Computed values

crystal; space group; case; theory; remark; result; expt.
β-GaS; P63/mmc; -; RS-DDH; -; "computed largest energy gap near the Fermi level 2.535 eV; computed HOMO-LUMO gap 2.535 eV"; band gap = 2.5 eV
(1 0 0)-oriented LaOsGe₃ surface; I4mm; 4.4 Å thin film; WC; doubtful: it includes the strain energy of another functional's geometry; surface formation energy 1.32 J m-2; -
(1 0 0)-oriented SrB₂C₂ surface; P4/mbm; 8.1 Å thin film; HSEsol+SOC; -; computed Eg (direct) 2.234 eV; -
B2 PdCu; Pm3̄m; Ir incorporated on the Pd sublattice, on 1 of 16 sublattice sites; optB86b-vdW; doubtful: the average over energy may be far from the value at the Fermi level itself, and can even change the other way; density of electronic states g(E) within roughly 0.4 eV on either side of the Fermi level 1.104 states/eV per atom; -